Task: estimate the ωB97X-D3(BJ) result for gaseous ReI5⁺ (quartet, rearranged, cation of: rhenium pentaiodide) (remark: a ground state's spin is unsure).
Answer: shortest Re–I distance 2.484 Å